First-principles data

crystal  system  method  remark  lattice contribution to thermal conductivity at room temperature including boundary scattering with Lb = 20 nm [W m⁻¹ K⁻¹]  lattice contribution to thermal conductivity at room temperature including boundary scattering with Lb = 100 nm [W m⁻¹ K⁻¹]  lattice contribution to thermal conductivity at room temperature including boundary scattering with Lb = 1000 nm [W m⁻¹ K⁻¹]
3C-silicon carbide  Cr atom occupying a Si lattice site (Cr_Si), defect conc. 1E20/cm³, zero charge, 2 unpaired e⁻  HSE06 (partly with r2SCAN force constants) + T-matrix and Boltzmann transport  the same calculation in r2SCAN missed its lab check; leaves out scattering by the defect's spin or reorientation; may not be converged in the phonon mesh; from a small supercell, whose images affect the defect strongly  31.9  74.1  142